Computed values

We ran PBEsol on HSE06 geometries on Fe on Ga's site next to Zn on Ga's site in wurtzite GaN (P63mc) (charge -1, spin 5/2, about Cs symmetry, nucleus: Ga with 4 N at 1.94 to 1.95 Å, 3.19 Å from the atom with the most spin) (remark: the isotropic part lacks core polarization) and found that its isotropic ⁶⁹Ga hyperfine coupling a is 9.72 MHz and its axial ⁶⁹Ga hyperfine coupling b (A∥ = a + 2b) is 1.07 MHz.